DFT results

Formula	Symmetry	Case	Functional	Remark	Result
Cd3ZnO4	P-43m	+1% biaxial strain in the (110) plane	DFT-PBEsol	without LO-TO splitting	highest phonon wavenumber at q = 0 (without LO–TO splitting) 487 cm^-1
hexagonal Ti4AgInN2	P-6m2, #187	-	DFT-PBEsol	without LO-TO splitting	highest phonon wavenumber at q = 0 (without LO–TO splitting) 607 cm^-1
trigonal In2GaAs2Sb	P-3m1, #164	-	PBEsol+D3	doubtful: it includes the strain energy of another functional's geometry	ΔHf 0.0 eV/atom
ZnSiGeO5	C2/c	-	DFT-PBEsol	-	ΔHf -2.0 eV/atom
monoclinic Zr3Ir6Fe2Co	C2/m, #12	-	DFT-HSE06	doubtful: the cell isn't fully relaxed	ΔHf -0.7 eV/atom
rhombohedral ordered Ba0.5Sr0.5F	R-3m, #166	(0001) in-plane biaxial strain of +3%, no out-of-plane cell relaxation	PET-MAD-S 1.6 (machine-learned potential)	without LO-TO splitting	highest phonon wavenumber at q = 0 (without LO–TO splitting) 268 cm^-1
monoclinic Ca2CN2I2	C2/m, #12	-	DFT (LDA)	-	calculated energy band gap 3.6 eV
monoclinic Ca4H6BrCl	C2/m, #12	biaxial ε∥ = +0.75%, (010) plane	DD-RSH-CAM	-	calculated energy band gap 3.4 eV